compound, symmetry, expt., functional, result
V5CoSi2, P-4m2, -, PET-OMat-S (machine-learned potential), bulk modulus B 190 GPa
ε-TaN, P6̄2m, TaN (phase not stated): formation enthalpy = -58.2 kcal/mol (298 K), TPSS, formation energy from the elements -1.19 eV/atom